We ran PBEsol on the point defect Va(S)⁰ (site 1 of 3) in hexagonal MgGd₃AlS₇ [P6₃, #173] (cell size N_atoms = 24) and found that its largest displacement of a host atom is 0.379 Å.

When the point defect Cᵢ⁰ in tetragonal Ca₂Zn₃GaGe₄ [P-4m2, #115] (cell size N_atoms = 30) is calculated with r²SCAN, the largest displacement of a host atom is 0.513 Å.

We ran r²SCAN on the point defect Bᵢ⁰ in orthorhombic Sc₄Sb₃Te [Cmmm, #65] (cell size N_atoms = 32) and found that its largest displacement of a host atom is 0.332 Å.

When the point defect Cuᵢ⁰ in monoclinic Bi₃SbSTe₅ [Cm, #8] (cell size N_atoms = 30) is calculated with rVV10, the largest displacement of a host atom is 0.242 Å.

When the point defect Iᵢ⁰ in orthorhombic TiI₂O₇ [Cmc2₁, #36] (cell size N_atoms = 40) is calculated with r²SCAN (remark: doubtful: the cells may differ in a second way, such as a distortion that only some of them made, so their differences needn't come from the stated change), the largest displacement of a host atom is 0.591 Å.

When the point defect Liᵢ⁰ in orthorhombic CsFeCl₄ [Pnma, #62] (cell size N_atoms = 24) is calculated with r²SCAN, the largest displacement of a host atom is 0.661 Å.

We ran r²SCAN on the point defect Hᵢ⁰ in tetragonal BaZnIn₆ [P4/mmm, #123] (cell size N_atoms = 32) and found that its largest displacement of a host atom is 0.226 Å.

When a neutral Cu interstitial in In2PbBr6 [R3] (36-atom cell) is calculated with r²SCAN, the largest displacement of a host atom is 0.450 Å.

We ran r²SCAN on the point defect Srᵢ⁰ in trigonal SrFeCr₂O₈ [P-3m1, #164] (cell size N_atoms = 36) (remark: doubtful) and found that its largest displacement of a host atom is 0.295 Å.

When a neutral N interstitial in W2MoN3 [P-6m2] (24-atom cell) is calculated with PBEsol, the largest displacement of a host atom is 0.476 Å.

We ran HSE06 on the point defect Va(O)⁰ (site 3 of 4) in monoclinic MgAl₄O₇ [C2/c, #15] (cell size N_atoms = 48) and found that its largest displacement of a host atom is 0.134 Å.

We ran r2SCAN+D3(BJ) on the point defect Fᵢ⁰ in trigonal Bi₂InSb₃Te₉ [P3m1, #156] (cell size N_atoms = 45) and found that its largest displacement of a host atom is 0.841 Å.

When the point defect Tl(I)⁰ (site 1 of 2) in rhombohedral K₂ScTlI₆ [R3, #146] (cell size N_atoms = 30) is calculated with PBEsol, the largest displacement of a host atom is 1.568 Å.

We ran r²SCAN on the point defect Caᵢ⁰ in tetragonal Ca₆MgGa [I4/mmm, #139] (cell size N_atoms = 32) (remark: doubtful: a label or description may not fit the structure that was computed) and found that its largest displacement of a host atom is 2.931 Å.

When the point defect Hᵢ⁰ in tetragonal Pb₃SnSe₄ [I4/mmm, #139] (cell size N_atoms = 32) is calculated with r²SCAN (remark: doubtful: the cells may differ in a second way, such as a distortion that only some of them made, so their differences needn't come from the stated change), the largest displacement of a host atom is 0.333 Å.

We ran r²SCAN on a neutral Zr interstitial in Sc4ZrO [P-1] (36-atom cell) and found that its largest displacement of a host atom is 0.724 Å.

When a neutral La interstitial in La2AgBi [P4/mmm] (32-atom cell) is calculated with r²SCAN, the largest displacement of a host atom is 1.500 Å.

When a neutral Li interstitial in Ba2ZnN2 [I4/mmm] (25-atom cell) is calculated with r²SCAN, the largest displacement of a host atom is 0.266 Å.

When a neutral C interstitial in Mn2PtNi9 [Cmmm] (24-atom cell) is calculated with PBEsol, the largest displacement of a host atom is 0.079 Å.

When the point defect Fᵢ⁰ in trigonal InCdGaF₆ [P312, #149] (cell size N_atoms = 27) is calculated with r²SCAN, the largest displacement of a host atom is 0.598 Å.

When the point defect Teᵢ⁰ in orthorhombic W₂TiMoTe₈ [Pmm2, #25] (cell size N_atoms = 24) is calculated with r2SCAN+rVV10 (remark: doubtful: a reported test of magnetic order or of stability may not show what is said of it), the largest displacement of a host atom is 1.703 Å.

We ran r²SCAN on the point defect Nᵢ⁰ in monoclinic Mo₂N₃ [Cm, #8] (cell size N_atoms = 30) and found that its largest displacement of a host atom is 0.648 Å.

When the point defect Va(Al)⁰ (site 1 of 6) in rhombohedral GaAl₆N₃P₄ [R3m, #160] (cell size N_atoms = 42) is calculated with r²SCAN, the largest displacement of a host atom is 0.350 Å.

We ran PBEsol on a neutral O interstitial in LaMnSbO6 [P312] (27-atom cell) and found that its largest displacement of a host atom is 0.307 Å.

We ran r²SCAN on the point defect Gaᵢ⁰ in monoclinic In₃Ga₃AsSb₅ [Cm, #8] (cell size N_atoms = 36) and found that its largest displacement of a host atom is 0.108 Å.

When the point defect Geᵢ⁰ in trigonal Sn₃Ge₂Si₃ [P3m1, #156] (cell size N_atoms = 32) is calculated with r²SCAN, the largest displacement of a host atom is 0.207 Å.

When the point defect Bᵢ⁰ in orthorhombic ScGe₃ [Cmcm, #63] (cell size N_atoms = 32) is calculated with r²SCAN, the largest displacement of a host atom is 0.178 Å.

When a neutral Pd interstitial in La2ZrPd9 [P4/mmm] (24-atom cell) is calculated with r²SCAN, the largest displacement of a host atom is 1.026 Å.

When the point defect Liᵢ⁰ in orthorhombic LaNiO₃ [Imma, #74] (cell size N_atoms = 40) is calculated with r²SCAN, the largest displacement of a host atom is 0.465 Å.

When the point defect Cuᵢ⁰ in hexagonal Ca₆FeN₅ [P6₃/mcm, #193] (cell size N_atoms = 24) is calculated with r²SCAN, the largest displacement of a host atom is 0.082 Å.

When the point defect Oᵢ⁰ in cubic KYRuH₆ [F-43m, #216] (cell size N_atoms = 36) is calculated with r²SCAN, the largest displacement of a host atom is 1.138 Å.

We ran r²SCAN on the point defect Nᵢ⁰ in tetragonal Hf₅Cu₃ [P4/mmm, #123] (cell size N_atoms = 32) and found that its largest displacement of a host atom is 0.197 Å.